Calculated properties

Within DFT (r2SCAN), LaCu2GaAl intermetallic [P4/nmm, No. 129] is found to have a quadrupole coupling size (Ga) of 20.3 MHz, a highest NQR line (Ga) of 10.2 MHz, a field gradient Vzz (Al) of 0.32 ×10²¹ V/m², a field gradient's asymmetry (Al) of 0.00, a quadrupole coupling size (Al) of 1.12 MHz and a highest NQR line (Al) of 0.336 MHz.

Within r2SCAN+rVV10, Y4BiSb2Se [P2/m, No. 10] is found to have a shear modulus of 42.4 GPa, a Young's modulus of 105 GPa, a Poisson ratio of 0.24, a density of 6.45 g/cm³, a hydrostatic bulk modulus of 67.7 GPa and a universal anisotropy index of 1.0.

Within r2SCAN+rVV10, Nd3CuGeSe7 [P6_3, No. 173] is found to have a shear modulus of 32.0 GPa, a Young's modulus of 81.9 GPa, a Poisson ratio of 0.28, a density of 6.34 g/cm³, a hydrostatic bulk modulus of 62.2 GPa and a universal anisotropy index of 0.13. Experiment gives Nd3CuGeSe7 (P63) a density of 6.403 g/cm³ (hexagonal, calculated from X-ray cell).

Within DFT (r2SCAN), Mg8Rh2Ag intermetallic [Cmmm, No. 65] is found to have a mean Bader basin volume (Mg) of 7.7 Å³, a mean Bader basin volume (Rh) of 48.1 Å³ and a mean Bader basin volume (Ag) of 49.6 Å³.

Rb3SrHg2F9 [P-3m1] was studied in hybrid DFT (HSE06), where its calculated band gap equals 3.94 eV.

La2TaS6 [P21/c] was studied in DFT (r2SCAN), where its resistivity times mean free path along worst axis equals 92.2 ×10⁻¹⁶ Ω m².

ScRu2Si (scandium ruthenium silicide) [Cmcm, No. 63] was studied in DFT (r2SCAN), where its electrons per atom (filled shells, Sc 3d) equals 1.8, its band centre from the Fermi level (filled shells, Sc 3d) equals -2.24 eV, its electrons per atom (filled shells, Ru 4d) equals 7.5, its band centre from the Fermi level (filled shells, Ru 4d) equals -2.59 eV, its electrons per atom (filled shells, Si 3p) equals 2.7 and its band centre from the Fermi level (filled shells, Si 3p) equals -4.22 eV.

Sr3Pd2Ag7 [R-3m] was studied in DFT (r2SCAN), where its absorption of a small sphere in water (400 to 700 nm) equals 35 μm²/μm³ and its absorption of a small sphere in water (700 to 1350 nm) equals 4.7 μm²/μm³.

Within DFT (r2SCAN), Hf5Co2Ir intermetallic [I4/mcm, No. 140] is found to have a mean Bader basin volume (Hf) of 15.3 Å³, a mean Bader basin volume (Co) of 18.5 Å³ and a mean Bader basin volume (Ir) of 29.7 Å³.

Within r2SCAN+rVV10 shifted to the HSE06 gap, CuOsCl6 [C2/m] is found to have a calculated onset above band gap of 0.00 eV, an onset of direct absorption at 10 per μm of 2.95 eV, a direct absorption at 589 nm of 0.96 per μm and an efficiency of an ideal solar cell 0.5 μm thick by direct absorption of 23.4 %.

Within DFT (r2SCAN), Ni2CrS4 (nickel chromium sulfide) [Imma, No. 74] is found to have a resistivity times mean free path along worst axis of 40.9 ×10⁻¹⁶ Ω m² and a spin polarisation of current of 68 %.

Sc2RhAl8 intermetallic [P4/mmm, No. 123] was studied in DFT (r2SCAN), where its colour CIELAB (L*) equals 80, its colour CIELAB (a*) equals 0.00, its colour CIELAB (b*) equals -2 and its colour CIELAB (C*) equals 2.